Calculated properties

wurtzite AlN (P63mc), Ir on Al's site, charge +2 by DFT (PBEsol) (remark: from a small supercell, whose images affect the defect strongly) → shortest Ir–N distance around Ir (×3) 1.92 Å, force constant k of the Ir–N stretch (3 nearest N atoms) 16.2 eV/Å², d(Ir–N) for the 4th nearest N atom 2.03 Å, bond-stretching force constant k between Ir and its 4th closest N atom 9.2 eV/Å²